formula	system	method	remark	result
baddeleyite (ZrO$_2$)	interstitial N atom ($\mathrm{N_{i}}$)	HSE06	-	d$_{min}$(N–O), q = +3 1.24 Å; d$_{min}$(N–O), q = +2 1.35 Å; d$_{min}$(N–O), q = +1 1.43 Å; d$_{min}$(N–O), q = -1 1.47 Å
beta-Si$_3$N$_4$	Si-site Ca ($\mathrm{Ca_{Si}}$)	r²SCAN with HSE06 band edges	such peaks were too low in GaN	emission peak energy for radiative electron capture in charge state -1 2.53 eV